DFT results

CaNbO4 [P-1], (001) surface, ending in 2 O over Ca, from the bulk band edges | r2SCAN | conduction band minimum below the vacuum level 4.35 eV
NaLiCO3 [P1], (010) surface, ending in Li over Li and O, from the bulk band edges | HSE06 | conduction band minimum below the vacuum level -0.35 eV
orthorhombic scandium tungsten oxide Sc3WO7 [C2221, No. 20], (110) surface, a half layer of O termination above 2 O, 2 Sc, 2 Sc, 2 O, 2 O and 2 O, from the bulk band edges | r2SCAN+U | conduction band minimum below the vacuum level 3.55 eV
orthorhombic cesium manganese telluride Cs2Mn3Te4 [Ibam, No. 72], (001) surface, a half layer of Cs termination above 2 Te, from the bulk band edges | r2SCAN+rVV10 | conduction band minimum below the vacuum level 0.49 eV